Calculated properties

crystal & symmetry & case & theory & remark & result \\
\hline
LaCuIrGe$_2$ (100) & I$\bar{4}$m2 & 8.3 Å thick film & hybrid DFT (HSE06) & - & work function 3.60 eV \\
Ti$_3$Ir$_2$NiIn$_2$Al (010) & Amm2 & 19.0 Å thick film & DFT (PBEsol) & - & computed band gap 0.00 eV \\
Zr$_2$AuAg (110) & P4/mmm & 4.3 Å thick film & hybrid DFT (HSE06) & - & work function 3.63 eV \\
Zr$_6$AlAs$_2$ (10$\bar{1}$0) & P$\bar{6}$2m & 12.7 Å thick film & HISS & doubtful: it includes the strain energy of another functional's geometry & surface energy 1.84 J/m2 \\
FeNi$_7$ & P$\bar{6}$m2 & - & PBEsol+DMFT & - & largest lasting moment of a d shell in the paramagnet 1.814 μB; largest instantaneous moment of a d shell 2.379 μB \\
ordered Hf$_{1.5}$Zr$_{0.5}$CN (11$\bar{2}$0) & R3m & 6.5 Å thick film & DFT (PBEsol) & - & work function 3.44 eV \\
CaMg$_3$F$_8$ & Pm$\bar{3}$m & - & DFT (r2SCAN) & - & mean electron mass 0.51 m_e \\
MgCu$_2$P$_2$O$_8$ & C2 & - & DFT (r2SCAN) & - & largest spin moment on one atom 0.731 μB \\
NiAg$_3$Al & Cm & - & MACE-MPA-0 (machine-learned potential) & - & volume 16.1 Å³/atom \\
LaNiGe2 & Pnma & (001) surface, 15.7 Å film & DFT (LDA) & - & work function 3.87 eV \\
Mg$_4$NiAu$_2$ (10$\bar{1}$0) & R$\bar{3}$m & 3.9 Å thick film & vdW-DF-cx & - & density of states within about 0.2 eV of the Fermi level 0.446 states/eV per atom \\
CrCo$_4$ & I4/m & - & DFT (r2SCAN) & doubtful & net moment 0.87 μB/atom \\
TiV & P4/nmm & Zr atom occupying a Ti lattice site (Zr$_\text{Ti}$), sublattice concentration 1/16 & DFT (PBEsol) & - & substitution energy 0.17 eV \\
barium acetylide & C2/c & Y atom occupying a Ba lattice site (Y$_\text{Ba}$), sublattice concentration 1/8 & DFT (PBEsol) & doubtful: the cell isn't fully relaxed & computed widest gap near the Fermi level 1.740 eV; computed gap between filled and empty levels 0.000 eV \\
double perovskite NaLa$_2$IrO$_6$ & - & neutral Li interstitial (Li$_\text{i}$), 40 atoms per supercell & DFT (r2SCAN) & - & largest shift of a host atom 0.392 Å \\
rock salt lead(II) selenide & - & Y atom occupying a Pb lattice site (Y$_\text{Pb}$), sublattice concentration 1/16 & DFT (PBEsol) & doubtful & substitution energy -2.81 eV \\
ordered Hf$_{0.25}$Zr$_{0.75}$N & C2/m & - & SevenNet-0 (machine-learned potential) & - & energy of formation -1.73 eV/atom \\
ordered Cd$_{0.8}$Hg$_{0.2}$Se$_{0.4}$Te$_{0.6}$ (010) & R3m & 4.5 Å thick film & r²SCAN+D3(BJ) & doubtful: it includes the strain energy of another functional's geometry & surface energy 0.31 J/m2 \\
La$_3$AlO$_6$ & Cmc2$_1$ & Se atom occupying an O lattice site (Se$_\text{O}$) (site 3 of 4), sublattice concentration 1/24 & evGW@r²SCAN & - & computed widest gap near the Fermi level 6.820 eV; computed gap between filled and empty levels 6.820 eV \\
Ca2LaAg2Ge2 & R-3m & (11-20) surface, 6.8 Å film & DFT (r2SCAN) & - & computed band gap 0.00 eV \\
Sn$_5$Te$_6$ (110) & C2/m & 6.2 Å thick film & WC & doubtful: it includes the strain energy of another functional's geometry & surface energy 0.30 J/m2 \\
TiNbCo$_8$Cu$_2$ & Cm & Pd atom occupying a Cu lattice site (Pd$_\text{Cu}$) (next to 12 Co, 3 Cu and 1 Nb), sublattice concentration 1/6 & SOGGA11 & - & density of states within about 0.4 eV of the Fermi level 1.504 states/eV per atom; spin polarisation near the Fermi level -36.68 %; net spin moment of the cell 20.89 μB; largest spin moment on one atom 1.307 μB \\
plutonium dodecaboride (001) & Fm$\bar{3}$m & 3.7 Å thick film & DFT (PBEsol) & - & density of states within about 0.2 eV of the Fermi level 0.619 states/eV per atom; spin polarisation near the Fermi level 44.49 %; largest spin moment on one atom 4.456 μB \\
Ra$_2$SrPo$_3$ (10$\bar{1}$0) & P$\bar{3}$m1 & 8.7 Å thick film & HISS & - & computed band gap 1.82 eV \\
Hf$_2$AlC MAX phase (11$\bar{2}$0) & P6$_3$/mmc & 6.5 Å thick film & DFT (PBEsol) & - & surface energy 2.45 J/m2 \\
Pt$_3$S$_2$TeSe$_3$ & - & 2D sheet & AM05 & doubtful & electron affinity 4.58 eV \\
Cs$_2$CuAuI$_6$ (100) & I4/mmm & 16.1 Å thick film & DFT (PBEsol) & - & surface energy 0.10 J/m2 \\
IrSn$_4$ & C2/m & - & DFT (PBEsol) & - & density of states within about 0.4 eV of the Fermi level 0.374 states/eV per atom \\
Co$_4$IrPtPd$_2$Si$_4$ & I$\bar{4}$2m & - & DFT (PBEsol) & - & density of states within about 0.4 eV of the Fermi level 0.818 states/eV per atom; energy of mixing from Co2PtPdSi2 and Co2IrPdSi2 in the P-4m2 structure -0.617 meV/atom \\
Ru2Ni2Cu3 & R3m & Ag substituting for Ru (next to 6 Cu and 6 Ru), 12.5% Ag & DFT (r2SCAN) & - & lattice constant a 2.590 Å; lattice constant c 43.58 Å; mean distance from the doped site to its 12 nearest neighbours 2.632 Å; change in volume per atom 0.889 % \\
Mo2Te3Se & - & sheet & DFT (PBEsol) & doubtful & electron affinity 3.64 eV \\
Pt$_5$PdZn$_4$ & P4/mmm & - & hybrid DFT (HSE06) & - & density of states within about 0.2 eV of the Fermi level 0.297 states/eV per atom \\